{"compound": "c-BN", "system": "V_N–C_N", "method": "r2SCAN", "remark": "C_N–v_N can rearrange into a lower defect", "(2+/+) thermodynamic transition level above the valence band edge [eV]": 0.52, "(+/0) thermodynamic transition level above the valence band edge [eV]": 0.87, "(0/-) thermodynamic transition level above the valence band edge [eV]": 4.62, "(-/2-) thermodynamic transition level above the valence band edge [eV]": 4.75}
{"compound": "β-O3Te", "system": "Te_i defect", "method": "HSE06", "(6+/4+) thermodynamic transition level above the valence band edge [eV]": 0.36, "(6+/4+) thermodynamic transition level below the conduction band edge [eV]": 2.57, "(4+/2+) thermodynamic transition level above the valence band edge [eV]": 1.96, "(4+/2+) thermodynamic transition level below the conduction band edge [eV]": 0.97}